First-principles data

r2SCAN meta-GGA predicts that orthorhombic BeIn2SnAs2P2 (Fmm2) has a ΔHf of -0.30 eV atom⁻¹.
r2SCAN meta-GGA predicts that the (010) surface of ZnAlNOF6 (Pnma) has a surface energy of 0.51 J/m².
r2SCAN meta-GGA predicts that monoclinic Ir4Si3As (Pm) has a ΔHf of -0.62 eV atom⁻¹.
r2SCAN+U gives trigonal MnSnGeO6 (P-31c) a volume per atom of 10.1 A^3/atom.
r2SCAN meta-GGA predicts that tetragonal Y2Ag7O2Br7Cl2 (I4/mmm) has a ΔHf of -1.31 eV atom⁻¹.
r2SCANh predicts that rhombohedral InPaO3 (R3m) (spin polarization neglected) has a volume per atom of 16.5 A^3/atom.
r2SCAN meta-GGA predicts that hexagonal YTaB4 (P6/mmm) has a shear modulus G of 226 GPa and a Young's modulus E of 512 GPa.
r2SCAN+rVV10 gives changchengite (BiIrS) a ΔHf of -0.36 eV atom⁻¹.
r2SCAN, Reuss's bound at 300 K predicts that ZnPtO2 (P42/mmc) has a Reuss bulk modulus KR at 300 K (r2SCAN) of 174.9 GPa.
G0W0 with spin-orbit coupling predicts that tetragonal Zn5BeSe4Br4 (P-42m) has a calculated band gap of 4.10 eV.
r2SCAN+U gives rhombohedral Cm7Mo7O30 (R-3) a calculated smallest direct band-gap energy Eg,dir of 1.16 eV.
HSE06 hybrid DFT gives orthorhombic CdInPS (Pmn2_1) a volume per atom of 25.6 A^3/atom.
r2SCAN+rVV10 predicts that monoclinic Mg3Pd(OH)6Cl2 (C2/m) has a ρ of 2.92 g/cm3, an energy relative to competing phases of 33 meV/atom and an E_coh of 4.11 eV atom⁻¹.
r2SCAN meta-GGA gives rhombohedral Mg3TaO2N2 (R-3m) a volume per atom of 9.8 A^3/atom.
r2SCAN meta-GGA predicts that triclinic Ca5SnSi2O8I4 (P1) has a calculated smallest direct band-gap energy Eg,dir of 4.17 eV and a calculated E_gap with SO coupling of 3.97 eV.
r2SCAN+rVV10 gives monoclinic NaCuAl2Te4 (C2/m) a ΔHf of -0.53 eV atom⁻¹.
r2SCAN+rVV10 predicts that tetragonal ZnCoS2 (P-4m2) has a shear modulus G of 35 GPa and a Young's modulus E of 92 GPa.
Boltzmann equation in r2SCAN gives Cu3Mg4Hg4Ga3Te14 (C222) (temperature: 300) a mean κ_lat at T = 300 K obtained by solving the phonon Boltzmann equation with r2SCAN force constants of 1.00 W m-1 K-1, a mean fractional phonon linewidth at T = 300 K from r²SCAN Boltzmann transport calculations of 3.36 % and a coherence fraction κC/(κP + κC) at 300 K from r2SCAN BTE calculations of 15.17 %.
DFT-LDA predicts that the (105) face of tetragonal Pd7Zn3 (P4/mmm) has a work function φ of 5.29 eV.
DFT (PBEsol) predicts that cubic Ba4Ni3H12 (Im-3m) (wavelength: 555, thickness: 200) has a lowest of the three principal plasma energies of 2.49 eV, a ratio of the two largest principal plasma energies (smaller/larger) of 1, a spectral width of the transparent region above the lowest plasmon frequency of 0.18 eV, a reflectance at 555 nm of 20 %, a plasmonic FOM (−Re ε/Im ε) at 555 nm of 0.00 and a lightness L* of 52.
MPB, on r2SCAN+rVV10 with the gap of HSE06 predicts that orthorhombic VTcN4H4 (Pbcm) has a minimum center-to-center spacing of two waveguides at a wavelength of 1550 nm of 1010 nm.
r2SCANh gives triclinic Al11O15N (P1) a ρ of 3.72 g/cm3 and an energy relative to competing phases of 56 meV/atom.
r2SCAN+rVV10 predicts that orthorhombic RaPrCuS3 (Cmcm) has a compression modulus of 55 GPa.
r2SCAN+DMFT at 600 K with no U on the anions, paramagnetic, from the conductivity under 0.5 eV gives cubic TlNi2O4 (Fd-3m) (double counting: following, bands: r2scan, kelvin: 600, wavelength: 5000) a ħω_p (DMFT, σ(ω) integrated from 0 to 0.5 eV) of 2.19 eV.